Formula & Case & Functional & Nb-Cl separation at the saddle point (bond formed in the reaction) [angstrom] & Nb–Cl separation at the saddle point (shortest of 3 bonds broken in the reaction) [angstrom] & Nb–Cl separation at the saddle point (longest of 3 bonds broken in the reaction) [angstrom] & Lower bound on the barrier's imaginary frequency along the reaction coordinate at the transition state [cm-1] \\
\hline
Cl-covered Nb(110) (4.9 Cl atoms per nm² on the terrace) & etch step *NbCl3 + *Cl → NbCl4(g) (the Nb is an adatom, and takes Cl from the terrace), surface area of 1.23 nm² per cell & r2SCAN+rVV10 & 2.94 & 2.52 & 4.33 & 119 \\